Al2 Hf3 Nb1 (P-3m1), tungsten at the hafnium position (WHf) (11-fold site), on 1 of 18 sublattice sites by MS-B86bl -> electronic DOS in a window of about ±0.4 eV centered on the Fermi energy 0.737 states/eV per atom
As1 O8 Sb1 Sc2 (P-1) by HSE06+BSE -> reflectance at 589 nm 12.62 %, optical constant n at 589 nm 2.102
La2 Sc1, (110)-cut slab, around 10 angstroms thick, outermost lanthanum swapped out for yttrium by DFT-HSE06 -> vacuum work function 2.8 eV
(110)-oriented Ge4 Mo1 W1 surface (P4/mmm), 11.7 Å slab by HSEsol (remark: doubtful: it includes the strain energy of another functional's geometry) -> surface energy per unit area 2.3 J/m2
Cu1 Sb1 Sn1 (F-43m), nickel at the copper position (NiCu), on 1 of 8 sublattice sites by WC -> calculated energy gap between occupied and unoccupied states 0.000 eV
B1 Ca1 Co2 P1 (I4mm), palladium at the cobalt position (PdCo), on 1 of 10 sublattice sites by optB88-vdW -> electronic DOS in a window of about ±0.4 eV centered on the Fermi energy 0.463 states/eV per atom
(100)-oriented Ga1 Mn1 Ni1 Pd1 surface (I-4m2), 3.8 Å slab by MGGAC (remark: doubtful) -> spin polarization near the Fermi level 6.75 %
Ge1 Hf1 O8 Sn2 (Cm), neutral missing oxygen atom (VO) (site 1 of 8), 36-atom host supercell, chemical potentials taken from the elemental phases by DFT-r2SCAN -> formation energy 4.5 eV